| crystal | symmetry | system | theory | result | expt. |
|---|---|---|---|---|---|
| VRu2Zn | P4/mmm | - | MACE-MPA-0 (machine-learned potential) | minimum optical phonon frequency ω_min at the Γ point (imaginary modes negative) 138.7 cm-1 | - |
| barium oxide BaO₂ | Immm | - | DFT (LDA) | minimum optical phonon frequency ω_min at the Γ point (imaginary modes negative) -35.17 cm-1; mean electronic dielectric constant ε_∞ 3.602; static refractive index n(0) averaged over directions 1.898 | BaO2 (I4/mmm): refractive index = 1.85 (at 589 nm, greatest principal value) |
| Se₅TeZr₃ | P3m1 | - | r2SCAN+D3(BJ) | minimum optical phonon frequency ω_min at the Γ point (imaginary modes negative) 20.55 cm-1 | - |
| orthorhombic P₂W | - | -1% (001) biaxial strain | PET-OMAD-S (machine-learned potential) | minimum optical phonon frequency ω_min at the Γ point (imaginary modes negative) 153.9 cm-1 | - |
| Hf2PtSe4Te2 | P3m1 | - | r2SCAN+rVV10 | minimum optical phonon frequency ω_min at the Γ point (imaginary modes negative) 18.05 cm-1 | - |
| iron germanide FeGe₂ | P4₂/mnm | - | DFT-r2SCAN | minimum optical phonon frequency ω_min at the Γ point (imaginary modes negative) 80.21 cm-1 | - |
| iron gold fluoride FeAuF₆ | R-3 | -0.8% (10-10) biaxial strain | DFT-r2SCAN | minimum optical phonon frequency ω_min at the Γ point (imaginary modes negative) 118.1 cm-1 | - |
| intermetallic RhZn₂Ga | P4/mmm | - | DFT-PBEsol | minimum optical phonon frequency ω_min at the Γ point (imaginary modes negative) 122.4 cm-1; phonon-limited basal-plane resistivity at 300 K 23.09 μΩ-cm; ρ_ph(300 K) along c 21.07 μΩ-cm; electron-phonon interaction constant lambda 0.854; electron MFP at 300 K 3.908 nm | - |
| intermetallic CuFe | Cmmm | - | MACE-MPA-0 (machine-learned potential) | minimum optical phonon frequency ω_min at the Γ point (imaginary modes negative) 138.7 cm-1 | - |
| yttrium scandium indium nitride YSc₆InN₈ | Cmmm | - | DFT-r2SCAN | minimum optical phonon frequency ω_min at the Γ point (imaginary modes negative) 132.7 cm-1; Tr(κ_L)/3 at 300 K 10.92 W/mK; average lattice thermal conductivity of the isotopically pure crystal at 300 K 10.92 W/mK | - |
| intermetallic VIr₂Rh | P4/mmm | -1% (110) biaxial strain | DFT-PBEsol | minimum optical phonon frequency ω_min at the Γ point (imaginary modes negative) 126.7 cm-1 | - |
| In2CuGa3O6 | C2/m | -3% biaxial strain in the (001) plane | MACE-MPA-0 (machine-learned potential) | minimum optical phonon frequency ω_min at the Γ point (imaginary modes negative) 61.48 cm-1 | - |
| intermetallic SrHfIrAl | F-43m | - | DFT-PBEsol | minimum optical phonon frequency ω_min at the Γ point (imaginary modes negative) 110.1 cm-1; strong-absorption onset (α = 10 μm⁻¹) 1.279 eV; power reflection coefficient at 589 nm 61.36 %; refractive index at 589 nm 4.872; k at 589 nm 3.994; refractive index at 193 nm 1.257 | - |
| WC-type NNb | - | [11-20] axis strained uniaxially by -2% | DFT-HSE06 | minimum optical phonon frequency ω_min at the Γ point (imaginary modes negative) 545.7 cm-1 | - |
| AsCu₂PPt₂S₄ | Cm | under 4 GPa | DFT-r2SCAN | minimum optical phonon frequency ω_min at the Γ point (imaginary modes negative) 84.95 cm-1 | - |
| CsRbTe2 | Pmc21 | +1% biaxial strain in the (001) plane | PET-OMat-S+D3(BJ) (machine-learned potential) | minimum optical phonon frequency ω_min at the Γ point (imaginary modes negative) 25.39 cm-1 | - |
| Sc3Se2S | Immm | +2% uniaxial strain along [001] | SevenNet-0 (machine-learned potential) | minimum optical phonon frequency ω_min at the Γ point (imaginary modes negative) 75.27 cm-1 | - |
| CdHg6Te7 | R3m | - | DFT-r2SCAN | minimum optical phonon frequency ω_min at the Γ point (imaginary modes negative) 13.14 cm-1 | - |
| orthorhombic BMo | - | under biaxial strain of +1.6% in the (001) plane, other dimensions fixed | DFT-HSE06 | minimum optical phonon frequency ω_min at the Γ point (imaginary modes negative) 179.2 cm-1 | - |
| AuCl₂IKRb₃ | Pm | - | r2SCAN+D3(BJ)-ATM | minimum optical phonon frequency ω_min at the Γ point (imaginary modes negative) 26.97 cm-1; mean electronic dielectric constant ε_∞ 2.744; static refractive index n(0) averaged over directions 1.656 | - |
| HgMn₃S₃Te | Pmm2 | lattice fixed to that of Mg₃HgS₃Te | DFT-PBEsol | minimum optical phonon frequency ω_min at the Γ point (imaginary modes negative) 27.11 cm-1 | - |
| L21 Pd₂SnTi | - | - | DFT-HSE06 | minimum optical phonon frequency ω_min at the Γ point (imaginary modes negative) 94.87 cm-1 | - |
| AlAsGa₂Sb₂ | P3m1 | [0001] axis strained uniaxially by +1.5% | DFT-HSE06 | minimum optical phonon frequency ω_min at the Γ point (imaginary modes negative) 48.85 cm-1 | - |
| zirconium palladium antimonide Zr₃Pd₄Sb₄ | I-42m | - | DFT-r2SCAN | minimum optical phonon frequency ω_min at the Γ point (imaginary modes negative) 93.75 cm-1 | - |